| compound | symmetry | functional | reflectivity (450 nm) [%] | reflectivity (550 nm) [%] | reflectivity (633 nm) [%] | reflectivity (650 nm) [%] |
|---|---|---|---|---|---|---|
| UPH | P-6m2 | r2SCAN | 44 | 39 | 43 | 42 |
| Y₄ZnN₂S | P6̄m2 | r2SCAN | 26 | 27 | 33 | 36 |
| HfTa₄Fe₅ | P4/mmm | r2SCAN | 53 | 53 | 53 | 53 |
| HfZr2Sn4Sb2 | C2 | r2SCAN | 58 | 60 | 59 | 59 |
| PdCd₂Ga | P6₃/mmc | r2SCAN | 64 | 66 | 64 | 64 |
| Na₄PaO₅ | I4/m | r2SCAN | 12 | 14 | 13 | 13 |
| Ba₂Pd₆BSb | R3̄m | r2SCAN | 40 | 48 | 52 | 51 |
| NbW2Mo | Immm | r2SCAN | 55 | 56 | 59 | 59 |